Simulation summary

Crystal & Symmetry & Functional & Calculated DD-RSH-CAM E$_{g}$(min. direct) − E$_{g}$(fundamental) [eV] \\
\hline
Cu$_{2}$ZnSiTe$_{4}$ & I$\bar{4}$ & DD-RSH-CAM with spin-orbit coupling & 0.21 \\
Mg3SeS2 & Immm & DD-RSH-CAM with spin-orbit coupling & 0.03 \\